{"compound": "(101) tetragonal TaPt surface", "space_group": "P4/mmm, #123", "system": "thickness t = 4.6 Å", "method": "HSE12s", "remark": "doubtful: it includes the strain energy of another functional's geometry", "surface energy [J/m2]": 2.34}
{"compound": "tetragonal Sc5RuPd4", "space_group": "P4/mmm, #123", "system": "v_Pd× defect (site 2 of 2), 40-atom host supercell, chemical potentials taken from the elemental phases", "method": "OFR2", "remark": "doubtful: it includes the strain energy of another functional's geometry", "defect formation energy [eV]": 2.30}
{"compound": "(11-20) rhombohedral MgVN2 surface", "space_group": "R-3m, #166", "system": "thickness t = 4.3 Å", "method": "DFT-HSE06", "calculated band gap [eV]": 1.51}
{"compound": "trigonal Sc3MnAl3Si2", "space_group": "P31m, #157", "system": "Sb_Si defect, 1-in-6 replacement", "method": "PET-OMat-S (machine-learned potential)", "remark": "not the ground state", "substitution energy [eV]": 0.50}
{"compound": "(001) cubic Zr3Zn2O surface", "space_group": "P4_132, #213", "system": "thickness t = 5.4 Å", "method": "DFT (LDA)", "work function [eV]": 3.71}
{"compound": "tetragonal ZrCuGe", "space_group": "I4/mmm, #139", "system": "Ga_Ge defect, with 25% gallium", "method": "SCAN+rVV10", "density of states within about 0.4 eV of the Fermi level [states/eV per atom]": 0.426}
{"compound": "Zn2Sn2P3As", "space_group": "C2", "method": "DFT-r2SCAN", "energy of formation [eV/atom]": -0.27}
{"compound": "rhombohedral ordered Cs2S0.5Se0.5", "space_group": "R-3m, #166", "system": "v_S× defect, 24-atom host supercell", "method": "HISS", "calculated widest gap near the Fermi level [eV]": 2.017}
{"compound": "LaRhGeO", "space_group": "P4/nmm", "system": "(101) surface, 11.1 Å film", "method": "DFT-PBEsol", "surface energy [J/m2]": 1.42}
{"compound": "hexagonal Ca3Ag3As2P", "space_group": "P-62m, #189", "method": "DFT (LDA)", "energy of formation [eV/atom]": -0.86}
{"compound": "(10-10) hexagonal Ru4Pt surface", "space_group": "P6_3/mmc, #194", "system": "thickness t = 9.4 Å", "method": "PET-OMAD-S (machine-learned potential)", "surface energy [J/m2]": 2.82}
{"compound": "(100) orthorhombic Ca2ZrO4 surface", "space_group": "Pbam, #55", "system": "thickness t = 5.7 Å", "method": "DFT-PBEsol", "calculated band gap [eV]": 2.12}
{"compound": "hexagonal Sc3IrRh2Sn3", "space_group": "P-62m, #189", "method": "DFT-PBEsol", "volume [Å³/atom]": 18.6}
{"compound": "rhombohedral palladium(II) selenide", "space_group": "R3m, #160", "system": "Pd_Se× defect, 30-atom host supercell", "method": "DFT-r2SCAN", "mean outward shift of the defect site's first shell of neighbours [Å]": 0.054, "largest shift of a host atom [Å]": 0.160}
{"compound": "orthorhombic CoNi2", "space_group": "Immm, #71", "method": "DFT-PBEsol", "calculated band gap [eV]": 0.00}
{"compound": "LaH2Cl", "system": "neutral La vacancy in a sheet, 72-atom cell", "method": "DFT-PBEsol", "remark": "doubtful: the cell's symmetry or starting geometry may have kept it from a lower structure", "work function [eV]": 5.16}
{"compound": "CaRuAsF", "space_group": "P4/nmm", "system": "(100) surface, 8.1 Å film", "method": "vdW-DF", "density of states within about 0.2 eV of the Fermi level [states/eV per atom]": 0.356}
{"compound": "rhombohedral V2Te3", "space_group": "R-3c, #167", "system": "Te_i× defect, 30-atom host supercell", "method": "DFT-r2SCAN", "density of states within about 0.4 eV of the Fermi level [states/eV per atom]": 0.623, "spin polarisation near the Fermi level [%]": 5.12, "net spin moment of the cell [μB]": 0.339, "largest spin moment on one atom [μB]": 2.450}
{"compound": "triclinic Hf5Ti2C7", "space_group": "P-1, #2", "method": "DFT-PBEsol", "density of states within about 0.4 eV of the Fermi level [states/eV per atom]": 0.157}
{"compound": "triclinic K4In4AsP3", "space_group": "P1, #1", "method": "DFT-HSE06", "energy of formation [eV/atom]": -0.46}
{"compound": "tetragonal La2Pd3InSn4", "space_group": "P-4m2, #115", "system": "In_i× defect, 30-atom host supercell, chemical potentials taken from the elemental phases", "method": "DFT-PBEsol", "defect formation energy [eV]": 3.37}
{"compound": "(11-20) rhombohedral YRhAl4Ge2 surface", "space_group": "R-3m, #166", "system": "thickness t = 10.2 Å", "method": "DFT-HSE06", "work function [eV]": 4.13}
{"compound": "(010) monoclinic Sc2MnNiO6 surface", "space_group": "P2_1/c, #14", "system": "thickness t = 10.7 Å", "method": "r2SCAN+rVV10", "remark": "not the ground state", "largest spin moment on one atom [μB]": 2.655}
{"compound": "monoclinic Hf2VSe3Te3", "space_group": "Cm, #8", "system": "freestanding sheet, 1 layer thick", "method": "HSE06+D3(BJ)", "net moment [μB/atom]": 0.17}
{"compound": "tetragonal Ni6SbTe2", "space_group": "I4mm, #107", "system": "Br_Te defect (8-fold site), 1-in-8 replacement", "method": "DFT-r2SCAN", "lattice constant a [Å]": 3.796, "lattice constant c [Å]": 18.90, "mean distance from the doped site to its 8 nearest neighbours [Å]": 2.647, "change in volume per atom [%]": -0.150}
{"compound": "La3B4", "space_group": "Immm", "method": "HISS", "calculated band gap [eV]": 0.00}
{"compound": "Ti3Mo3Al2", "space_group": "R32", "method": "SevenNet-0 (machine-learned potential)", "lowest optical phonon at the zone centre (negative if imaginary) [cm⁻¹]": 109.3}
{"compound": "YNiIn2", "space_group": "Cmcm", "system": "Zn substituting for Ni, 1 in 8", "method": "DFT-r2SCAN", "substitution energy [eV]": 0.35}
{"compound": "ScCu5", "space_group": "P6/mmm", "method": "optB88-vdW", "density of states within about 0.4 eV of the Fermi level [states/eV per atom]": 0.593}
{"compound": "(001) tetragonal MnAlSi surface", "space_group": "P4/nmm, #129", "system": "thickness t = 11.4 Å", "method": "v2-sregTM", "density of states within about 0.2 eV of the Fermi level [states/eV per atom]": 0.372, "spin polarisation near the Fermi level [%]": -3.52, "largest spin moment on one atom [μB]": 1.857}
{"compound": "triclinic LiCN4H2O", "space_group": "P-1, #2", "system": "freestanding sheet, 2-layer-thick film", "method": "HSE06+D3", "electron affinity [eV]": 0.89}
{"compound": "RuNbO4", "space_group": "P-421m", "method": "DFT-HSE06", "lowest optical phonon at the zone centre (negative if imaginary) [cm⁻¹]": -1060}